Calculations on CaYPd₄Sn₂ (P6̄m2) with r²SCAN yield a V/N of 20 Å³ per atom.
With r²SCAN, we obtain for ordered Ba₀.₅Sr₀.₅RhSn (P4mm) a 400–700 nm absorption cross section per volume of a sphere in water in the small-particle limit of 22 μm²/μm³ and a 700–1350 nm absorption cross section per volume of a sphere in water in the small-particle limit of 6.1 μm²/μm³.